Calculated properties

HSE06 on r2SCAN geometries predicts that an O atom (bonded to 2 In and 2 Zn; 3.78 Å from the defect) at an O vacancy (charge 0; the missing O was bonded to 1 In, 1 Ga and 2 Zn; nearest metals Ga at 1.5 Å, In at 1.9 Å, Zn at 2.2 Å, Zn at 2.5 Å and In at 3.5 Å) in a-InGaZnO4 obtained at a quenching rate of 270 K ps⁻¹ (remark: such values missed their lab check; a learned potential made the glass) has a ¹⁷O quadrupolar coupling constant C_Q of 3.37 MHz.
HSE06 on r2SCAN geometries gives an O atom (bonded to 1 In, 1 Ga and 2 Zn at 1.87 to 2.27 Å) in a-InGaZnO (In:Ga:Zn = 2:2:1) (defect-free, quenched sample 6) (remark: such values missed their lab check; a learned potential made the glass) a ¹⁷O quadrupolar coupling constant C_Q of -3.77 MHz.